Simulation summary

rev-vdW-DF2 run on N_Ir substitutional defect in the outermost plane of the stepped Ir(211) facet, optimized geometry has N off its nominal site finished: vertical position of N above the clean surface's outermost atoms = 0.85 Å, displacement Δr of N from its nominal lattice site = 2.19 Å, distance between N and the closest Ir atom = 1.85 Å, Bader effective charge of N = -0.62 e, maximum host-atom displacement Δr_max = 0.16 Å